- single O adatom on the Ag(110) surface: transition-state theory on RPBE with r2SCAN+rVV10's prefactor (remark: the same calculation in r2SCAN+rVV10 missed its lab check on barriers; only a scale, as the barrier is under 3 kT) adatom hop rate per path along the easy diffusion direction at 25 °C 1.1e+11 s⁻¹, adatom hop rate per path along the easy diffusion direction at 100 °C 2e+11 s⁻¹, adatom hop rate per path along the easy diffusion direction at 250 °C 3.9e+11 s⁻¹, adatom hop rate per path along the easy diffusion direction at 400 °C 5.8e+11 s⁻¹
- single Si adatom on the Zr(0001) surface: transition-state theory on r2SCAN+rVV10 with PBEsol's prefactor (remark: this method missed its lab check on barriers; the slab's magnetism may be an artefact) adatom hop rate per path along the easy diffusion direction at 25 °C 2.1e+11 s⁻¹
- single Pt adatom on the Ta(100) surface: transition-state theory on RPBE with r2SCAN+rVV10's prefactor (remark: the same calculation in r2SCAN+rVV10 missed its lab check on barriers) adatom hop rate per path along the easy diffusion direction at 25 °C 3.2e-08 s⁻¹, adatom hop rate per path along the easy diffusion direction at 100 °C 0.00030 s⁻¹, adatom hop rate per path along the easy diffusion direction at 250 °C 10 s⁻¹, adatom hop rate per path along the easy diffusion direction at 400 °C 3400 s⁻¹
- single Ir adatom on the Ni(111) surface: transition-state theory on r2SCAN+rVV10 with RPBE's prefactor (remark: this method missed its lab check on barriers; only a scale, as the barrier is under 3 kT) adatom hop rate per path along the easy diffusion direction at 25 °C 1.4e+11 s⁻¹, adatom hop rate per path along the easy diffusion direction at 100 °C 2.3e+11 s⁻¹, adatom hop rate per path along the easy diffusion direction at 250 °C 4.2e+11 s⁻¹, adatom hop rate per path along the easy diffusion direction at 400 °C 5.9e+11 s⁻¹
- single Pt adatom on 3% biaxially tensile-strained W(110): transition-state theory on PBEsol with r2SCAN+rVV10's prefactor (remark: not checked against measurements) adatom hop rate per path along the easy diffusion direction at 25 °C 41 s⁻¹, adatom hop rate per path along the easy diffusion direction at 100 °C 4600 s⁻¹, adatom hop rate per path along the easy diffusion direction at 250 °C 980000 s⁻¹, adatom hop rate per path along the easy diffusion direction at 400 °C 1.9e+07 s⁻¹
- a single Pt adatom on one layer of pseudomorphic Ru on Pt(111): transition-state theory on r2SCAN+rVV10 with PBEsol's prefactor (remark: not checked against measurements; the program warned about an electronic state; the slab's magnetism may be an artefact; the added element's arrangement is assumed) adatom hop rate per path along the easy diffusion direction at 25 °C 13000 s⁻¹, adatom hop rate per path along the easy diffusion direction at 100 °C 580000 s⁻¹, adatom hop rate per path along the easy diffusion direction at 250 °C 4.5e+07 s⁻¹, adatom hop rate per path along the easy diffusion direction at 400 °C 5.1e+08 s⁻¹
- isolated Al adatom on Al(111) with 0.25 ML of W substituted into the surface layer: transition-state theory on r2SCAN+rVV10 (remark: not checked against measurements; the added element's arrangement is assumed) adatom hop rate per path along the easy diffusion direction at 25 °C 14 s⁻¹, adatom hop rate per path along the easy diffusion direction at 100 °C 2800 s⁻¹, adatom hop rate per path along the easy diffusion direction at 250 °C 1.2e+06 s⁻¹, adatom hop rate per path along the easy diffusion direction at 400 °C 3.3e+07 s⁻¹